DFT results

Calculations on a supported Mo cluster (3 atoms) on clean TiO2(110) in the rutile structure (not reacted with the substrate) with rev-vdW-DF2 (remark: the same calculation in r2SCAN+rVV10 missed its lab check; depends on the slab's thickness) yield an energy of the heaped or upright form less the flat-lying form of -0.19 eV.
Calculations on 5-atom Al cluster on the clean buckled-dimer Si(100)-p(2×2) surface (not reacted with the substrate) with GGA-PBEsol (remark: the same calculation in r2SCAN+rVV10 missed its lab check; the flat form isn't level) yield an energy of the heaped or upright form less the flat-lying form of 1.72 eV.
Calculations on a 3-atom Au cluster on TiN(111), with a full layer of NH in the places of the next N (unreacted with the surface) with RPBE (remark: the same calculation in r2SCAN+rVV10 missed its lab check; an idealized termination) yield an energy of the heaped or upright form less the flat-lying form of 1.07 eV.
With GGA-PBEsol, we obtain for 4-atom Cu nucleus on an Ag(111) substrate (not reacted with the substrate) (remark: the same calculation in r2SCAN+rVV10 missed its lab check) an energy of the heaped or upright form less the flat-lying form of 0.44 eV.
Calculations on supported Ir_4 cluster on bare β-phase Mo2N(001) (not reacted with the substrate) with r²SCAN+rVV10 (remark: this method missed its lab check; rests on an intact structure that is metastable against reacting with the surface; the slab's magnetism may be an artefact) yield an energy of the heaped or upright form less the flat-lying form of 0.53 eV.
With HSE06+D3(BJ)//r²SCAN+rVV10, we obtain for a supported W_2 cluster on bare α-Al2O3(0001) (not reacted with the substrate) (remark: the same calculation in r2SCAN+rVV10 missed its lab check; the program warned about an electronic state; the heaped form may be barely stable, or a saddle) an energy of the heaped or upright form less the flat-lying form of 1.30 eV.
Calculations on Al3 adsorbed on single-layer 1T-PtSe2 (not reacted with the substrate) with rev-vdW-DF2 (remark: the same calculation in r2SCAN+rVV10 missed its lab check; rests on an intact structure that is metastable against reacting with the surface; the flat form isn't level) yield an energy of the heaped or upright form less the flat-lying form of 0.03 eV.
With r²SCAN+rVV10, we obtain for W_4 supported on α-cristobalite SiO2(101) with Si-CH3 groups at a coverage of 4.9 nm⁻² (not reacted with the substrate) (remark: this method missed its lab check; a lower flat form between the capping groups may have been missed; the flat form isn't level) an energy of the heaped or upright form less the flat-lying form of -0.76 eV.
With RPBE, we obtain for a 5-atom Ru cluster on Cu(100) (unreacted with the surface) (remark: the same calculation in r2SCAN+rVV10 missed its lab check; its magnetic state differs between methods) an energy of the heaped or upright form less the flat-lying form of -0.11 eV.
Calculations on 5-atom Ag nucleus on a W(110) substrate (not reacted with the substrate) with RPBE (remark: the same calculation in r2SCAN+rVV10 missed its lab check) yield an energy of the heaped or upright form less the flat-lying form of 0.68 eV.
With RPBE, we obtain for 6-atom Cu nucleus on a Ti(0001) substrate (not reacted with the substrate) (remark: the same calculation in r2SCAN+rVV10 missed its lab check; the slab's magnetism may be an artefact) an energy of the heaped or upright form less the flat-lying form of 1.23 eV.
With GGA-PBEsol, we obtain for 5-atom Sn nucleus on a Ta(110) substrate (not reacted with the substrate) (remark: the same calculation in r2SCAN+rVV10 missed its lab check) an energy of the heaped or upright form less the flat-lying form of 0.84 eV.
Calculations on Al_5 cluster supported on a WSe2 monolayer (not reacted with the substrate) with rev-vdW-DF2 (remark: the same calculation in r2SCAN+rVV10 missed its lab check) yield an energy of the heaped or upright form less the flat-lying form of -0.16 eV.
With GGA-PBEsol, we obtain for Ni_3/graphene (not reacted with the substrate) (remark: the same calculation in r2SCAN+rVV10 missed its lab check) an energy of the heaped or upright form less the flat-lying form of -0.24 eV.
Calculations on Mo_3 on clean monoclinic HfO2(-111) (not reacted with the substrate) with GGA-PBEsol (remark: the same calculation in r2SCAN+rVV10 missed its lab check; a much lower form may have been missed; the flat form isn't level) yield an energy of the heaped or upright form less the flat-lying form of 1.44 eV.
Calculations on W_4 cluster supported on a MoTe2 monolayer (not reacted with the substrate) with r²SCAN+rVV10 (remark: this method missed its lab check; rests on an intact structure that is metastable against reacting with the surface) yield an energy of the heaped or upright form less the flat-lying form of -0.83 eV.
Calculations on Rh_4 cluster supported on a MoSe2 monolayer (not reacted with the substrate) with rev-vdW-DF2 (remark: the same calculation in r2SCAN+rVV10 missed its lab check; the flat form isn't level) yield an energy of the heaped or upright form less the flat-lying form of -0.64 eV.
Calculations on a 5-atom Ir cluster on bare α-MoO3(010) (unreacted with the surface) with r²SCAN+rVV10 (remark: this method missed its lab check; the flat form isn't level) yield an energy of the heaped or upright form less the flat-lying form of -0.79 eV.
With r²SCAN+rVV10, we obtain for Ir_6 cluster on the clean GaN(10-10) surface (not reacted with the substrate) (remark: this method missed its lab check; a larger cell may hold a lower, longer shape; rests on an intact structure that is metastable against reacting with the surface; the flat form isn't level) an energy of the heaped or upright form less the flat-lying form of 0.40 eV.
With r²SCAN+rVV10, we obtain for W_4 cluster on the clean MgO(100) surface (not reacted with the substrate) (remark: this method missed its lab check; the flat form isn't level) an energy of the heaped or upright form less the flat-lying form of 0.38 eV.
With r²SCAN+rVV10, we obtain for Ag_6 on one layer of hexagonal BN (h-BN) (not reacted with the substrate) (remark: this method missed its lab check) an energy of the heaped or upright form less the flat-lying form of 0.11 eV.
Calculations on Ru_3 cluster on the clean TaC(100) surface (not reacted with the substrate) with r²SCAN+rVV10 (remark: this method missed its lab check) yield an energy of the heaped or upright form less the flat-lying form of 1.97 eV.
Calculations on a 5-atom Mo cluster on bare β-Si3N4(0001) (unreacted with the surface) with GGA-PBEsol (remark: the same calculation in r2SCAN+rVV10 missed its lab check; an atom lies within the surface; the surface is metastable, as it has a lower form; the flat form isn't level) yield an energy of the heaped or upright form less the flat-lying form of -0.64 eV.
With HSE06+D3(BJ)//r²SCAN+rVV10, we obtain for Mn_4 cluster on the clean AlN(10-10) surface (not reacted with the substrate) (remark: the same calculation in r2SCAN+rVV10 missed its lab check; its magnetic state differs between methods; the flat form isn't level) an energy of the heaped or upright form less the flat-lying form of 1.09 eV.
With r²SCAN+rVV10, we obtain for Ru_6 cluster on the clean ZrN(100) surface (not reacted with the substrate) (remark: this method missed its lab check; the flat form isn't level) an energy of the heaped or upright form less the flat-lying form of -1.01 eV.
Calculations on Ta2 adsorbed on single-layer 1T-HfS2 (not reacted with the substrate) with GGA-PBEsol (remark: the same calculation in r2SCAN+rVV10 missed its lab check; rests on an intact structure that is metastable against reacting with the surface) yield an energy of the heaped or upright form less the flat-lying form of 1.64 eV.
With r²SCAN+rVV10, we obtain for Mo_2 cluster supported on a WS2 monolayer (not reacted with the substrate) (remark: this method missed its lab check) an energy of the heaped or upright form less the flat-lying form of 0.17 eV.
With GGA-PBEsol, we obtain for a 5-atom Sn cluster on monolayer MoS2 (unreacted with the surface) (remark: the same calculation in r2SCAN+rVV10 missed its lab check) an energy of the heaped or upright form less the flat-lying form of -0.68 eV.
With GGA-PBEsol, we obtain for a 3-atom Ru cluster on θ-TaN(0001), with a full layer of NH in the places of the next N (unreacted with the surface) (remark: the same calculation in r2SCAN+rVV10 missed its lab check; rests on an intact structure that is metastable against reacting with the surface; an idealized termination) an energy of the heaped or upright form less the flat-lying form of -2.09 eV.
Calculations on Pt_5/W2N(001), tetragonal β-Mo2N prototype, unterminated (not reacted with the substrate) with GGA-PBEsol (remark: the same calculation in r2SCAN+rVV10 missed its lab check; rests on an intact structure that is metastable against reacting with the surface; the surface is metastable, as it has a lower form) yield an energy of the heaped or upright form less the flat-lying form of 2.51 eV.
Calculations on a 5-atom Mo cluster on Rh(111) (unreacted with the surface) with GGA-PBEsol (remark: the same calculation in r2SCAN+rVV10 missed its lab check) yield an energy of the heaped or upright form less the flat-lying form of 1.13 eV.
Calculations on 6-atom Ag cluster on the clean buckled-dimer Ge(100)-p(2×2) surface (not reacted with the substrate) with GGA-PBEsol (remark: the same calculation in r2SCAN+rVV10 missed its lab check; may include a change of the surface itself; an atom lies within the surface) yield an energy of the heaped or upright form less the flat-lying form of 0.57 eV.